Q: What does LAK on r²SCAN geometries give for a Zn atom (with a share of the trapped electrons; neighbours O at 1.96, 1.97 and 1.97 Å; nearest metal In at 2.73 Å; 2.45 Å from the defect) at interstitial H (charge -1; as a hydroxyl; nearest metals Zn at 2.4 Å, Zn at 2.6 Å, In at 2.8 Å, In at 2.8 Å and In at 2.9 Å) in a-InGaZnO4 (remark: such values missed their lab check; a learned potential made the glass; it may ionize in a larger cell; metals trap two of the electrons, and in HSE06 such forms are almost never as stable as charge +1)?
A: The ⁶⁷Zn quadrupole coupling C_Q (eQV_zz/h) is -13.1 MHz and the EFG asymmetry parameter η is 0.50.